Computed values

- substitutional Sb on the Hf site in amorphous Hf41Si11N48, mean across local environments, one per site: DFT (r2SCAN) (remark: not checked against measurements; a learned potential made the glass; sites were chosen for an easy hop of the host's atom) energy barrier for hopping into an adjacent Hf vacancy 1.04 eV
- substitutional Bi on the Hf site in amorphous Hf41Si11N48, mean across local environments, one per site: PBEsol on r2SCAN geometries (remark: not checked against measurements; a learned potential made the glass; other atoms move most in some hops; sites were chosen for an easy hop of the host's atom) energy barrier for hopping into an adjacent Hf vacancy 0.72 eV
- substitutional Sn on the Hf site in amorphous Hf41Si11N48, mean across local environments, one per site: DFT (r2SCAN) (remark: not checked against measurements; a learned potential made the glass; other atoms move most in some hops; some hops end in hardly any well; sites were chosen for an easy hop of the host's atom) energy barrier for hopping into an adjacent Hf vacancy 0.73 eV